First-principles data

Crystal	Space group	measured	Theory	Formation energy [eV per atom]
Bi2UO6	P-3m1	-	r²SCANh	-2.20
LaSc3O6	P212121	-	r²SCAN	-3.80
Ba3Ru2P4	P41212, tetragonal	-	r²SCAN	-0.88
BaLaNbO5	P21/c, monoclinic	-	r²SCAN+rVV10	-3.40
Ag2Mg2SiO5	Ibam, orthorhombic	-	r²SCAN	-2.15
Sr2HgPb	Fm-3m, cubic	-	r²SCAN+rVV10	-0.73
cesium metaphosphate	P21/c, monoclinic	CsPO3 (phase not stated): formation enthalpy -296.7 kcal/mol (298 K)	r²SCAN	-2.44
Zn2Nb2Se5	P1, triclinic	-	r²SCAN+rVV10	-0.88
Fe9Sn	C2/m	-	r²SCAN	0.03
In2TaO5	Cc, monoclinic	-	r²SCAN	-2.31
Ca3LaGaSb4	Cmcm	-	r²SCAN	-1.08
Zn2Ti2O5	P2/m, monoclinic	-	r²SCAN+U	-2.31